{"formula": "acetylacetone (enol) adsorbed on zinc-blende ZnS(110), with one H2S for each top Zn, a third of them split into SH and H", "case": "undissociated, 0.82 molecules/nm²", "xc": "r²SCAN+rVV10", "shortest hydrogen bond donated by surface S-H groups, H···O distance [angstrom]": 1.78, "maximum adsorption-induced O–H bond length change [angstrom]": -0.016, "maximum adsorption-induced C–O bond length change [angstrom]": 0.012, "largest change in carbon-carbon bond length on adsorption [angstrom]": -0.010}